Simulation summary

Pb3Na2S4 [C2/m], neutral sulfur vacancy defect, at the S-rich extreme by HSE06+D3 -> defect formation energy 2.36 eV
delafossite-type CuNdO2 by DFT-r2SCAN -> shear elastic modulus 29 GPa, Young's modulus (Y) 80 GPa
Ca3CdFe12Ti16O48 [R3] by r²SCAN+U -> mass density 4.84 g/cm3, formation energy ΔEcp relative to the most competing phases 36 meV atom⁻¹
Ca3Pd7Si4 [C2/m], (111) surface by DFT-r2SCAN -> vacuum work function 3.72 eV
Mn2LaBa3O8 [Amm2] by DFT-r2SCAN -> atomic volume 14.5 A^3/atom
AgInSnSe4 [I-4], (110) surface by r²SCAN+rVV10 (remark: a learned potential puts a cut that couldn't be used 0.12 J/m² lower) -> electron affinity Eea calculated with a semilocal XC functional 4.69 eV, VBM depth below vacuum (semi-local functional) 5.79 eV
ZrTlF5 [P2_1/c] by DFT-r2SCAN -> static dielectric constant for point-charge screening 20.2
chalcopyrite CdSnAs2 [I-42d] by r²SCAN+rVV10 -> lowest antisite pair formation energy 0.77 eV
Al2Nb3TiC2 [P3m1] by DFT-r2SCAN -> magnetization M 0.00 Bohr magnetons per atom
Y5Zn2Bi [I4/mcm] by DFT-r2SCAN -> shear elastic modulus 32 GPa, Young's modulus (Y) 82 GPa
SrSiO3 [P-1] by DFT-HSE06 -> calculated minimum vertical gap between the valence and conduction bands 6.17 eV, mass density 3.81 g/cm3, formation energy ΔEcp relative to the most competing phases 20 meV atom⁻¹; vs experimental value: SrSiO3 (monoclinic, C2/c): density = 3.65 g/cm³
B1 lanthanum monosulfide by DFT-r2SCAN -> mass density 5.56 g/cm3, cohesive energy 5.88 eV per atom, electronic density of states at the Fermi level N(EF) 0.586 per eV per atom; vs experimental value: density = 5.61 g/cm³ (cubic, 298 K), cohesive energy = 281.16 kcal/mol
Ag4Li9 [Fmm2] by DFT-r2SCAN -> mass density 3.73 g/cm3, formation energy ΔEcp relative to the most competing phases 7 meV atom⁻¹, cohesive energy 2.10 eV per atom, electronic density of states at the Fermi level N(EF) 0.30 per eV per atom
Sb5Se5S2 [C2/m], (10-1) surface by r²SCAN+D4 -> specific surface energy 0.18 J m-2
Hf2Ge [I4/mcm] by DFT-r2SCAN -> particle elongation (Gibbs–Wulff construction) 1, Wulff shape flatness 1.06, average surface energy of the equilibrium crystal shape 2.093 J m-2, formation energy of a 5 nm nanoparticle -0.403 eV per atom, equilibrium morphology sphericity 0.96
Ag6Y5Ca [Cmmm] by DFT-r2SCAN -> calculated electronic band gap 0.00 eV